wurtzite AlN, Ga replacing Al complexed with Sc replacing Al, charge 0 | r²SCAN | Bader charge on a single N atom at 1.2 Å from the defect centre: -2.07 e | Bader charge on a single N atom at 2.1 Å from the defect centre: -2.27 e | 2-atom average of the N net atomic charge (Bader) at 2.5 Å from the defect center: -2.21 e | Bader charge on a single N atom at 3.1 Å from the defect centre: -2.27 e | Bader charge on a single N atom at 3.2 Å from the defect centre: -2.27 e | Bader charge on a single N atom at 3.4 Å from the defect centre: -2.22 e